Simulation summary

The strontium-strontium pair (Sr(Hf)–Sr(Hf)) in HZO in Pc (polar orthorhombic phase, Hf and Zr in alternate (001) planes, charge -1, spin 1/2, about C1 symmetry, nucleus: Zr with 7 O at 2.03 to 2.38 Å, 2.11 Å from the atom with the most spin) was studied in r²SCAN on HSE06 geometries (remark: this charge is never the stable one; the isotropic part lacks core polarization; in a test radical the isotropic part was over 25% off the all-electron value), where its axial ⁹¹Zr hyperfine coupling b (A∥ = a + 2b) equals 0.69 MHz.

The yttrium-vacancy pair (Y(Zr)–V(O)) in baddeleyite (zirconia) (charge 0, spin 1/2, on the O site with 3 Zr at a mean 2.09 Å, about C1 symmetry, nucleus: Zr with 7 O at 2.06 to 2.27 Å, 3.4 Å from the atom with the most spin) was studied in r²SCAN on HSE06 geometries (remark: hardly checked against measurements for such a metal; the orbital term is left out, and may be large; the isotropic part lacks core polarization; in a test radical the isotropic part was over 25% off the all-electron value), where its axial ⁹¹Zr hyperfine coupling b (A∥ = a + 2b) equals -0.42 MHz.

Within DD-PBE0 on HSE06 geometries, Ca on Al's site next to Zr on Al's site in wurtzite AlN in P63mc (charge -1, spin 1/2, about Cs symmetry, nucleus: Zr with 5 N at 2.07 to 2.73 Å, part of the defect and with the most spin) (remark: hardly checked against measurements for such a metal; the orbital term is left out, and may be large; the isotropic part lacks core polarization) is found to have an axial ⁹¹Zr hyperfine coupling b (A∥ = a + 2b) of -12.0 MHz.